First-principles data

C dangling bond (backed by three Si, a C adatom over a second-layer C) near the interface of SiO2 on the polar faces of 4H-SiC (model 2), 0.5 Å into the amorphous SiO2 from interface 1, the Si face, (0001), of 4H-SiC against SiO2, total charge 0, reaction: C• + H2 → C-H + H; r²SCAN+rVV10 (remark: one path at one site in one model; the same calculation in HSE06 missed its lab check); reaction energy for infinitely separated reactants and products 0.02 eV